Calculated properties

Within r²SCAN, interstitial Mn diffusion in MoSi2 [I4/mmm] (remark: not checked against measurements; may not be converged with the cell's size; a lower path may be missing) is found to have a solution energy at the highest saddle point, relative to bulk Mn of 6.69 eV.
Within optB86b-vdW on r2SCAN geometries, interstitial vanadium diffusion in TaN [P-62m] (remark: not checked against measurements; may not be converged with the cell's size) is found to have a solution energy at the highest saddle point, relative to bulk V of 8.68 eV.
Mn migration by the interstitial mechanism in HfB2 [P6/mmm] was studied in PBEsol on r2SCAN geometries (remark: not checked against measurements; may not be converged with the cell's size), where its solution energy at the highest saddle point, relative to bulk Mn equals 10.00 eV.
Zn migration by the interstitial mechanism in Zr [P63/mmc] was studied in r²SCAN (remark: not checked against measurements; a lower path may be missing), where its solution energy at the highest saddle point, relative to bulk Zn equals 1.92 eV.
Interstitial Sb diffusion in ZrB2 [P6/mmm] was studied in optB86b-vdW on r2SCAN geometries (remark: not checked against measurements; may not be converged with the cell's size), where its solution energy at the highest saddle point, relative to bulk Sb equals 15.79 eV.
Within RPBE on r2SCAN geometries, interstitial Ag diffusion in W [Pm-3n] (remark: not checked against measurements) is found to have a solution energy at the highest saddle point, relative to bulk Ag of 9.67 eV.
Interstitial Pd diffusion in Hf [P63/mmc] was studied in PBEsol on r2SCAN geometries (remark: not checked against measurements), where its solution energy at the highest saddle point, relative to bulk Pd equals 1.80 eV.